Calculations on HfZrTiSe4S2 (space group Cm) with r2SCAN+D3(BJ) yield a density of 5.502 g/cc, an average nearest-neighbor distance of 2.540 Å, a cell parameter a of 13.51 Å, a b-axis lattice constant of 3.660 Å, a c of 8.898 Å and an interaxial angle β in the conventional cell of 106.9 degrees. Calculations on Rb2PdAs2 (space group Cmcm) with DFT-r2SCAN yield a density of 4.584 g/cc, an average nearest-neighbor distance of 2.860 Å, a cell parameter a of 6.777 Å, a b-axis lattice constant of 14.77 Å, a c of 6.185 Å and an As–neighbour distance averaged over the 3 closest atoms of 2.477 Å. Calculations on InBiS3 (space group C2/m) with r2SCAN+D3(BJ) yield a density of 5.548 g/cc, an average nearest-neighbor distance of 2.584 Å, a cell parameter a of 18.91 Å, a b-axis lattice constant of 4.008 Å, a c of 6.644 Å and an interaxial angle β in the conventional cell of 93.17 degrees. Calculations on CsNa2LaBr6 (space group R3) with DFT-r2SCAN yield a density of 3.656 g/cc, an average nearest-neighbor distance of 3.007 Å, a cell parameter a of 7.727 Å, a c of 21.00 Å and an average Br-site bond length (3 nearest neighbors) of 2.983 Å. With DFT-r2SCAN, we obtain for Hg5SeTe4 (space group Imm2) a density of 7.724 g/cc, an average nearest-neighbor distance of 2.772 Å, a cell parameter a of 4.599 Å, a b-axis lattice constant of 22.98 Å, a c of 6.479 Å and an average Hg-site bond length (4 nearest neighbors) of 2.814 Å. Calculations on Na2RuCl6 (space group R-3) with rVV10 yield a density of 2.858 g/cc, an average nearest-neighbor distance of 2.460 Å, a cell parameter a of 6.693 Å, a c of 16.16 Å and a mean first-shell distance at the Cl site of 2.372 Å. Calculations on VNb3C2N2 (space group P3m1) with DFT-r2SCAN yield a density of 7.441 g/cc, an average nearest-neighbor distance of 2.184 Å, a cell parameter a of 2.958 Å, a c of 11.24 Å and an average V-site bond length (6 nearest neighbors) of 2.142 Å. With DFT-r2SCAN, we obtain for Rb2LiScF6 (space group Fm-3m) a density of 3.902 g/cc, an average nearest-neighbor distance of 2.218 Å, a cell parameter a of 8.307 Å and an average Sc-site bond length (6 nearest neighbors) of 2.025 Å. With DFT-r2SCAN, we obtain for Cd2MgSTe2 (space group Imm2) a density of 4.813 g/cc, an average nearest-neighbor distance of 2.671 Å, a cell parameter a of 4.457 Å, a b-axis lattice constant of 4.482 Å, a c of 18.53 Å and an average Mg-site bond length (4 nearest neighbors) of 2.644 Å. With DFT-r2SCAN, we obtain for Y2HfAs3 (space group P-3m1) a density of 7.075 g/cc, an average nearest-neighbor distance of 2.807 Å, a cell parameter a of 3.997 Å, a c of 9.855 Å and an average As-site bond length (6 nearest neighbors) of 2.834 Å. Calculations on LaZr2Ni (space group P4/mmm) with DFT-r2SCAN yield a density of 7.189 g/cc, an average nearest-neighbor distance of 2.905 Å, a cell parameter a of 3.300 Å, a c of 8.060 Å and an average Zr-site bond length (5 nearest neighbors) of 2.818 Å. With DFT-r2SCAN, we obtain for Be2Zn3CdS4Te2 (space group P1) a density of 4.622 g/cc, an average nearest-neighbor distance of 2.277 Å, a cell parameter a of 6.747 Å, a b-axis lattice constant of 6.780 Å, a c of 6.784 Å and a S–neighbour distance averaged over the 4 closest atoms of 2.328 Å. With DFT-PBEsol, we obtain for CoPt5Cu6 (space group P-62m) a density of 14.99 g/cc, an average nearest-neighbor distance of 2.597 Å, a cell parameter a of 4.619 Å, a c of 8.488 Å, a Co–neighbour distance averaged over the 12 closest atoms of 2.621 Å and a Pt–neighbour distance averaged over the 12 closest atoms of 2.649 Å. With DFT-r2SCAN, we obtain for ZnAgSb (space group P4/nmm) a density of 7.955 g/cc, an average nearest-neighbor distance of 2.736 Å, a cell parameter a of 4.379 Å, a c of 6.422 Å and an average Zn-site bond length (9 nearest neighbors) of 2.931 Å. With DFT-r2SCAN, we obtain for YAl2InO6 (space group R-3) a density of 4.849 g/cc, an average nearest-neighbor distance of 1.936 Å, a cell parameter a of 5.226 Å, a c of 15.36 Å and an average In-site bond length (6 nearest neighbors) of 2.179 Å. Calculations on BaSrNi2Si2 (space group Imma) with DFT-r2SCAN yield a density of 4.366 g/cc, an average nearest-neighbor distance of 2.607 Å, a cell parameter a of 5.698 Å, a b-axis lattice constant of 5.709 Å, a c of 18.64 Å and a Ba–neighbour distance averaged over the 13 closest atoms of 3.635 Å. Calculations on Al7P2As4Sb (space group R3m) with DFT-r2SCAN yield a density of 3.459 g/cc, an average nearest-neighbor distance of 2.438 Å, a cell parameter a of 4.022 Å, a c of 69.10 Å and an average Al-site bond length (4 nearest neighbors) of 2.466 Å. With DFT-r2SCAN, we obtain for Ga2AlPSb2 (space group Imm2) a density of 4.714 g/cc, an average nearest-neighbor distance of 2.532 Å, a cell parameter a of 4.181 Å, a b-axis lattice constant of 4.189 Å, a c of 17.73 Å and an average Sb-site bond length (4 nearest neighbors) of 2.622 Å. Calculations on NaF (space group P6_3/mmc) with DFT-PBEsol yield a density of 2.318 g/cc, an average nearest-neighbor distance of 2.247 Å, a cell parameter a of 3.892 Å, a c of 4.585 Å and an average Na-site bond length (5 nearest neighbors) of 2.265 Å. Experiment gives NaF (rock salt, Fm-3m) a density of 2.804 g/cm³ (X-ray density). Calculations on Hf4CN3 (space group Amm2) with DFT-r2SCAN yield a density of 13.07 g/cc, an average nearest-neighbor distance of 2.286 Å, a cell parameter a of 3.128 Å, a b-axis lattice constant of 5.768 Å, a c of 10.81 Å and an average Hf-site bond length (6 nearest neighbors) of 2.310 Å. With DFT-PBEsol, we obtain for KHBrI (space group P1) a density of 2.754 g/cc, an average nearest-neighbor distance of 2.152 Å and a ⟨dNN⟩ for Br of 1.550 Å. Calculations on Mg3Sn2Te5 (space group C2/m) with DFT-r2SCAN yield a density of 5.435 g/cc, an average nearest-neighbor distance of 2.993 Å, a cell parameter a of 13.64 Å, a b-axis lattice constant of 6.197 Å, a c of 9.659 Å and an interaxial angle β in the conventional cell of 134.8 degrees. Calculations on Cs2MgI4 (space group I4/mmm) with DFT-r2SCAN yield a density of 4.046 g/cc, an average nearest-neighbor distance of 3.204 Å, a cell parameter a of 5.879 Å, a c of 18.95 Å and a ⟨dNN⟩ for I of 2.935 Å. Calculations on WNbRuNi (space group Pmmm) with DFT-r2SCAN yield a density of 12.63 g/cc, an average nearest-neighbor distance of 2.706 Å, a cell parameter a of 3.795 Å, a b-axis lattice constant of 3.857 Å, a c of 3.920 Å and an average Nb-site bond length (12 nearest neighbors) of 2.728 Å.